First-principles data

Compound  Space group  Case  Method  Result  measured
AgAl  R-3m  -  DFT (PBE)  N(E) within ~0.2 eV of EF 0.293 states/eV per atom; Drude ħω_p (rms average over x, y and z) 7.414 eV; ωp (basal plane) 7.543 eV; ħω_p,c 7.151 eV; (ρλ)_avg over directions 10.40 10⁻¹⁶ Ω m²; basal-plane ρλ 10.19 10⁻¹⁶ Ω m²  -
fluorite-type PtGa2  Fm-3m  -  DFT (PBEsol)  crystallographic density Dx 10.70 g/cm³; nearest-neighbor distance averaged over all atoms 2.564 Å; a 5.922 Å; mean distance between the gallium site and the 4 closest atoms 2.564 Å  a = 5.91 Å (C1 (fluorite or antifluorite type))
trigonal SnPtS4  P3m1, no. 156  -  PBE+rVV10L  calculated lowest direct band-gap energy E_dir 1.511 eV  -
CuAu-I ordered In0.5Ga0.5As  P-4m2, no. 115  -  DFT (PBEsol)  volume 25.4 A^3/atom  -
SnPbSSe  -  two-dimensional crystal, in-plane εxx = εyy = +1.5%  HSE06@PBE  calculated lowest direct band-gap energy E_dir 1.845 eV  -
L12 Nb3Si  -  -  DFT (PBE)  N(E) within ~0.2 eV of EF 1.056 states/eV per atom  -
CrCl3  -  sheet, +3% biaxial strain in its plane  MS2  net magnetization 0.75 μ_B/atom  -
orthorhombic CsSrBr3  Pnma, no. 62  +2% isotropic strain within the (001) plane  DFT (PBE)  a 8.723 Å; unit-cell parameter b 12.15 Å; lattice parameter c 8.122 Å; crystallographic density Dx 3.550 g/cm³; nearest-neighbor distance averaged over all atoms 3.203 Å; minimum distance from Cs to its nearest neighbors 3.734 Å  -
PbMgSe2  P3m1  at 2 GPa  r2SCAN meta-GGA  CBM effective mass 0.43 m_e  -
tetragonal ordered Mg0.75Zn0.25O  P4/mmm, no. 123  -  optB86b-vdW  incompressibility 164 GPa  -
tetragonal InBiSb2  P-4m2, no. 115  at the lattice parameters of InAuSb2  DFT (PBEsol)  N(E) within ~0.2 eV of EF 0.308 states/eV per atom; average vF 4.909 10⁵ m/s  -
wurtzite CdS  P63mc  -  DFT-LDA  calculated VBM–CBM gap 1.03 eV  band gap = 2.42 eV (hexagonal)